Calculations on hexagonal Ru₃LaB₂ (space group P6/mmm, No. 191) with r2SCAN meta-GGA yield an enthalpy of formation of -0.44 eV per atom.

With r2SCAN meta-GGA, we obtain for YbGa2Al2 (space group I4/mmm) a theoretical density of 6.40 g/cc, a decomposition energy (negative if stable) of -34 meV atom⁻¹ and a crystal binding energy relative to isolated atoms of 3.41 eV per atom.

With r2SCAN meta-GGA, we obtain for ScPd2Be3 (space group P6/mmm) a theoretical density of 5.99 g/cc, a crystal binding energy relative to isolated atoms of 4.45 eV per atom and a DOS(E_F) of 0.552 per eV per atom.

Calculations on SrSnGe2 (space group P4/mmm) with DFT (PBEsol) yield an enthalpy of formation of -0.29 eV per atom.

Calculations on monoclinic NbNaSiO₅ (space group Cc, No. 9) with HSE06 hybrid DFT yield a calculated E_g (direct) of 4.90 eV.

With phonons alone in r2SCAN, at 300 K, we obtain for ZrCuSn (space group P63mc) an electron λ_mfp(300 K) of 6.1 nm.

Calculations on trigonal Ga₂Rb₂Sb₂O₇ (space group P3̄m1, No. 164) with r2SCAN meta-GGA yield a net magnetization of 0.00 Bohr magnetons per atom.

With DD-RSH-CAM with spin-orbit coupling, we obtain for triclinic Hg₅K₂Se₆ (space group P1, No. 1) a calculated band-gap energy of 1.70 eV.

With r2SCAN meta-GGA, we obtain for trigonal PdAgNaCl₆ (space group P312, No. 149) an electron effective mass m* of 1.09 m₀.

With Boltzmann equation in r2SCAN, we obtain for monoclinic Ba₂CN₂Br₂ (space group C2/m, No. 12) (temperature: 300) a BTE-calculated mean phonon thermal conductivity κ_ph at 300 K using the r²SCAN functional of 2.18 W m⁻¹ K⁻¹.

With r2SCAN+rVV10, we obtain for monoclinic BiCaS₂Cl (space group C2/m, No. 12) a calculated band-gap energy of 2.36 eV.

With r2SCAN meta-GGA, we obtain for LaLuCd2 (space group Fm-3m) an enthalpy of formation of -0.33 eV per atom.